DFT results

DD-PBE0 on HSE06 geometries run on sapphire (Al2O3), substitutional N on the O site adjacent to substitutional C on the O site, charge 0, spin 1/2, about C1 symmetry, nucleus: Al with 5 O at 1.87 to 2.00 Å and 1 C at 2.04 Å, 2.04 Å from the atom with the most spin finished: ²⁷Al nuclear quadrupole coupling constant (NQCC) = -6.86 MHz, Voronoi spin population of the atom = 0.028 electrons